DFT results

Formula, Symmetry, Case, Method, Result
L21 MgNi2Sn, -, -, DFT-r2SCAN, compression modulus 130 GPa
HfZrNi2, Amm2, -, DFT-PBEsol, E_f -0.49 eV per atom
LuMg3, P-4m2, -, DFT-r2SCAN, calculated density 4.22 g/cm^3; E_compound − E_competing phases 18 meV per atom; E_coh 2.39 eV per atom; N(EF) 0.69 per eV per atom
Ge(SO4)(TeO3), P3, -, r2SCAN+rVV10, calculated band gap 4.19 eV
RaCu4SnSe4, Amm2, "temperature: 300, doping: 20", scattering in proportion to the density of states in r2SCAN with spin-orbit coupling, Seebeck coefficient α with DOS-proportional scattering at an n-type carrier density of 10²⁰ cm⁻³ and 300 K -59 μV K⁻¹; Seebeck coefficient α at 300 K for 10²⁰ cm⁻³ hole doping with relaxation time τ ∝ 1/DOS 115 μV K⁻¹
AgHgTeCl, P4/nmm, -, DFT-HSE06, calculated band gap 0.59 eV
Eu2IrH5, I4mm, -, DFT-r2SCAN, net magnetic moment μ 1.75 μB/atom
1T-stannic selenide, -, -, r2SCAN+rVV10, calculated offset of the lowest direct gap above the band gap Eg in a free-standing single layer 0.35 eV; isolated-layer ionization energy IE (work function if metallic) 6.34 eV; vacuum level difference across the freestanding monolayer 0.00 eV; calculated band gap increase from bulk to freestanding monolayer 0.20 eV; 2D magnetization M2D of a freestanding layer 0 μB per nm²
Ru2B, P63/mmc, -, DFT-r2SCAN, compression modulus 319 GPa
MgSnO2(OH)2, P21, -, DFT-HSE06, "calculated smallest direct band-gap energy Eg,dir 4.45 eV"
YAlF6, Fm-3m, -, DFT-HSE06, calculated band gap 9.56 eV
Mg2NCl (magnesium nitride chloride), P63/mmc, -, DFT-HSE06, "calculated smallest direct band-gap energy Eg,dir 3.65 eV"